Simulation summary

| Compound | Symmetry | Case | Method | Remark | Result |
|---|---|---|---|---|---|
| zirconium diselenide (ZrSe2) | P-3m1, no. 164 | In_Zr, 25% In doping, +1% biaxial strain in the (0001) plane | DFT (LDA) | - | calculated HOMO-LUMO gap 0.000 eV |
| delafossite CuRhO2 | R-3m | (11-20) surface, 9.2 Å film | DFT (r2SCAN) | - | average nearest-neighbor distance ⟨dNN⟩ 1.873 angstrom; slab thickness between the outermost nuclei 7.573 angstrom; shortest nearest-neighbor distance 1.809 angstrom |
| Ni2AuSn | Cmcm, no. 63 | (001)-oriented surface, thickness t = 8.6 Å | DFT (PBEsol) | - | average nearest-neighbor distance ⟨dNN⟩ 2.578 angstrom; slab thickness between the outermost nuclei 6.919 angstrom; shortest nearest-neighbor distance 2.513 angstrom |
| LuAl3 | P63/mmc | (0001) surface, 6.9 Å film | LDA (VWN) | doubtful | near-Fermi-level density of states (DOS, window half-width ≈ 0.2 eV) 0.472 states/eV per atom |
| 2H-copper scandium oxide | P63/mmc, no. 194 | (11-20)-oriented surface, thickness t = 8.0 Å | DFT (PBEsol) | - | electron affinity 2.14 eV |
| NbMoSe4 | P-6m2 | Bi substituting for Mo, 1 in 4 | r²SCAN+D3(BJ) | - | substitutional energy 4.34 eV |
| In2AlSb3 | P3m1, no. 156 | (11-20)-oriented surface, thickness t = 4.5 Å | DFT (LDA) | - | specific surface energy 0.49 J/m2 |
| ordered Mg0.5Zn0.5O | Pmc21, no. 26 | - | DFT (PBEsol) | - | a 3.273 angstrom; b-axis lattice constant 5.614 angstrom; c 5.161 angstrom; D_calc 4.261 g/cc; average nearest-neighbor distance ⟨dNN⟩ 1.969 angstrom; shortest nearest-neighbor distance 1.965 angstrom |